First-principles data

Calculations on a (11-20)-oriented surface of ordered Sn0.25Ge0.75Te (space group R3m, rhombohedral) (terminated by half a layer of Ge2Te2 over SnGeTe2) with r2SCAN+rVV10 yield an average surface stress (fxx + fyy)/2 (positive in tension) of 0.2 N/m.